DFT results

Ru (0001), bare, HfCl4 adsorbed on a full inhibitor layer of trimethylamine (bound by NMe3 → C3H8N* + ½ H2; 3.2 per nm²), cell footprint 1.57 nm² by transition-state theory on optB88-vdW//r²SCAN+rVV10 (remark: not checked against measurements; it binds more strongly between the inhibitors; rates may be too high at low temperature; with estimated vibrations) => log10 of the molecular desorption rate constant in s⁻¹ at 150 °C 10.6, log10 of the molecular desorption rate constant in s⁻¹ at 250 °C 11.7, log10 of the molecular desorption rate constant in s⁻¹ at 350 °C 12.5
Bi at the coincidence-site interface formed by joining Cu(111) to Ru(0001), one impurity atom per 0.72 nm², near-coincidence match of 13:12 surface cells, in-plane rotation 16.1°, misfit accommodated by straining the ruthenium -2.7% and -2.7% by r²SCAN (remark: not checked against measurements; an idealized interface, with no sites tried inside the Ru) => min E_seg vs. substitutional solute in bulk Cu (E_seg < 0: segregation favored) -0.39 eV